Formula	Case	Theory	Remark	Result
vacant Si site near the boundary between HfO2 and a Si(001) substrate	8.5 Å inside the Si from Si/HfO2 interface 1 (top (001) face of Si), site with 4 bonds to Si	r2SCAN	one site in one model; one charge is only metastable; the defect moves or rebonds away from this site; not converged with the cell's size; the same calculation in HSE06 missed its lab check	transition level above valence band of Si (-1/-2) 0.80 eV
interstitial H near the Si4O5N2/Si(001) interface	1.9 Å from interface 2 in a-Si4O5N2, bonded to 1 N for q = +1 and to 1 Si for q = -1	TASK	one site in one model; a metastable level in HSE06; the same calculation in HSE06 missed its lab check	transition level above valence band of Si (+1/0) 0.88 eV
Si dangling bond (backed by three Si) near the interface of SiO2 on Si(001) under 1.5% biaxial tension	0.9 Å from interface 2 on the Si side	HSE06	one site in one model; one charge is only metastable; this method failed its lab check	transition level above valence band of Si (+1/0) -0.20 eV; transition level below conduction band of Si (+1/0) 1.07 eV; transition level above valence band of amorphous SiO2 (+1/0) 4.08 eV; transition level below conduction band of amorphous SiO2 (+1/0) 3.39 eV
V_N near the Si3N4/Si(111) interface	site in the amorphous Si3N4 film, 5.1 Å off interface 2, CN = 3 (Si)	r2SCAN	one site in one model; one charge is only metastable; not converged with the cell's size; the same calculation in HSE06 missed its lab check	transition level above valence band of Si (+1/0) 1.45 eV; transition level above valence band of Si (+1/-1) 0.84 eV
O vacancy near the interface of HfO2/SiO2 on Si(001)	2.6 Å from the lower Si(001) interface (interface 4) into the amorphous SiO2, bonded to 2 Si atoms	TASK	one site in one model; one charge is only metastable; not converged with the cell's size; the same calculation in HSE06 missed its lab check	transition level above valence band of Si (+2/+1) -0.82 eV
O vacancy near the interface of Hf0.5Zr0.5O2/SiO2 on Si(001)	Si-coordinated site (CN = 2) in a-SiO2, d = 2.2 Å from interface 1, upper Si(001) face in contact with SiO2	HSE06	one site in one model; one charge is only metastable; not converged with the cell's size; this method missed its lab check	transition level above valence band of Si (+1/0) -0.87 eV; transition level below conduction band of Si (+1/0) 2.00 eV; transition level above valence band of amorphous SiO2 (+1/0) 2.92 eV; transition level below conduction band of amorphous SiO2 (+1/0) 4.55 eV; transition level above valence band of amorphous Hf0.5Zr0.5O2 (+1/0) 2.23 eV; transition level below conduction band of amorphous Hf0.5Zr0.5O2 (+1/0) 3.08 eV
V_N near the Si2N2O/Si(001) interface	site with 3 bonded Si neighbours, 0.4 Å into Si from interface 2	TASK	one site in one model; the same calculation in HSE06 missed its lab check	transition level above valence band of Si (+1/-1) 0.99 eV